Q: What does r²SCAN give for TiWSi (Pnma, no. 62)?
A: The R(450 nm) is 50 %, the R(550 nm) is 55 %, the R(633 nm) is 53 % and the R(650 nm) is 53 %.

Q: What does r2SCAN+U give for LiNpO2(PO4) (P-1)?
A: The formation energy relative to the convex hull is 0.0 meV atom⁻¹ and the density is 5.13 g/cm³.

Q: What does r²SCAN give for Sc₂Rh₅InB₂ (P4/mbm, no. 127)?
A: The imaginary part of the interband dielectric function at 0.5 eV is 40, the imaginary part of the interband dielectric function at 0.75 eV is 46, the imaginary part of the interband dielectric function at 1 eV is 33, the imaginary part of the interband dielectric function at 1.25 eV is 26, the imaginary part of the interband dielectric function at 1.5 eV is 24 and the imaginary part of the interband dielectric function at 2 eV is 20.

Q: What does r2SCAN+rVV10 give for BaPb₃Cl₈ (I4/mmm, no. 139)?
A: The average electron effective mass is 0.46 m_0.